Calculated properties

amorphous In-Zn oxide (In:Zn = 5:1), O atom (bonded to 3 In and 1 Zn; 2.53 Å from the defect) at interstitial H (charge -1; as H on metal; nearest metals In at 1.9 Å, In at 2.0 Å, Zn at 2.7 Å, In at 2.9 Å and In at 3.5 Å) by r²SCAN (remark: not checked against measurements; a learned potential made the glass; usually not the lowest form at this charge; includes a lasting rearrangement of the glass; without the cell's charged background, about 0.2 eV higher per unit of positive charge; with the core hole its sign may differ) → initial-state ΔBE(O 1s) vs. the O mean in the defect-free film -0.61 eV, initial-state oxygen 1s core-electron binding energy minus that of the same atom without the defect -0.42 eV
amorphous Ga-Zn oxide (Ga:Zn = 5:1), O atom (bonded to 2 Ga and 1 Zn; 3.98 Å from the defect) at an O vacancy (charge +2; the missing O was bonded to 2 Ga and 1 Zn; nearest metals Zn at 2.2 Å, Ga at 2.4 Å, Ga at 2.9 Å, Zn at 3.3 Å and Ga at 3.3 Å) by r²SCAN (remark: not checked against measurements; a learned potential made the glass; includes a lasting rearrangement of the glass; without the cell's charged background, about 0.2 eV higher per unit of positive charge; with the core hole its sign may differ) → initial-state ΔBE(O 1s) vs. the O mean in the defect-free film -0.49 eV, initial-state oxygen 1s core-electron binding energy minus that of the same atom without the defect 0.02 eV